HSE06 hybrid DFT run on 4H-CSi, Sc–O defect pair (Sc_Si–O_i), in its lowest form at each charge (remark: the spin is unsure; not checked against measurements) finished: lowest principal elastic dipole moment at charge +1 and E_F = E_v (positive sign: defect expands the lattice) = 6.8 eV, middle of the three eigenvalues of the elastic dipole P, charge state q = +1, Fermi level pinned at the VBM, P > 0 for expansion = 27.3 eV, largest principal value of the elastic dipole tensor in charge state +1 with the Fermi level at the VBM (positive for lattice expansion) = 43.1 eV
BEEF-vdW on rev-vdW-DF2 geometries run on bare monoclinic HfO2(001) substrate, ordered monolayer of the phosphonic acid C7H9O3P (R-PO(OH)2 → RPO3H* + H*, R = benzyl, H* on a surface anion), 3.79 molecules per nm², 2 per cell (remark: this kind of calculation missed its lab check; such changes were mostly too negative; the surface may rebuild to a lower form; includes a rearrangement of the surface) finished: vacuum level shift ΔE_vac on coating, excluding band bending = -1.45 eV
r2SCAN meta-GGA run on Ni at the Σ7 (111) twist grain boundary in fcc Cu, substituting for Cu, 0.86 solute atoms per nm² (remark: the solute's site lies off the boundary plane; the solute changed the boundary's structure) finished: minimum Ni-Cu internuclear distance = 2.47 Å, QTAIM (Bader) atomic charge of the Ni solute = -0.08 e, normal expansion relative to the clean grain boundary = -0.01 Å
RPBE on rescaled r2SCAN geometries run on added argon atom in amorphous TiN, mean over cells, without zero-point energy (remark: not checked against measurements; leaves out a cell with no converged saddle; for H in metallic glasses such barriers are mostly above the measured ones; a learned potential made the glass) finished: E_P per atom, from Ar gas = 7.67 eV